First-principles data

r2SCAN+rVV10 run on bare Pt(111), reaction Mo(MeCp)(CO)2(NO) → C8H6MoNO3* + H* (by C-H scission; Mo(MeCp)(CO)2(NO) = dicarbonyl(methylcyclopentadienyl)(nitrosyl)molybdenum), 1.07 nm² cell (remark: not checked against measurements; its electronic state is in doubt) finished: ΔE_r for forming the adsorbed products from the non-interacting reactants = -3.11 eV
r2SCAN+rVV10 run on 7 at.% F-doped silica glass (SiOF) modeled as Si36F8O68, reaction Si-F + HCl → Si-Cl + HF of one molecule with one Si-F bond, for one 1.58 Å bond picked to give a low-energy transition state, where F bonded to 1 Si is displaced from a four-coordinate Si (F at 1.58 Å, O at 1.61, 1.61 and 1.61 Å) (remark: the glass is a bond-switching model) finished: ZPVE contribution to the reactant-complex energy (w.r.t. the infinitely separated molecule and glass) = 0.05 eV, transition-state ΔZPE with respect to the free molecule and the bare glass = 0.00 eV, ZPE correction to the reaction energy (relative to the free gas and the empty glass, by-product removed to the gas phase) = 0.03 eV
PW6B95-D3(BJ)//ωB97X-D3(BJ) run on an intermediate of the gas-phase ligand exchange ZrF4 + AlI3 → ZrF3I + AlFI2, singlet, with both the old and the new bonds, off the path (remark: not checked against measurements) finished: 298 K enthalpy referenced to the isolated reactants = -119.7 kJ mol⁻¹
RPBE//PBE0-D3(BJ) run on the gas-phase reaction Al(C2H5)3 → AlH(C2H5)2 + C2H4 (remark: the same calculation in ωB97M-V missed its lab check on main-group barriers) finished: activation enthalpy at 298 K (one step) = 113.1 kJ mol⁻¹